First-principles data

[HSE06 on r²SCAN geometries] amorphous InGaZnO₄ (a-InGaZnO₄), O atom (bonded to 2 In and 1 Ga; 3.25 Å from the defect) at an O vacancy holding two H (charge +2; as one H on metal and a hydroxyl; the missing O was bonded to 2 In and 1 Zn; nearest metals In at 2.0 Å, In at 2.3 Å, Zn at 2.7 Å, Ga at 3.4 Å and Ga at 3.6 Å) (remark: such values missed their lab check; a learned potential made the glass; the structure isn't a minimum in HSE06): NQCC C_Q for ¹⁷O = 4.43 MHz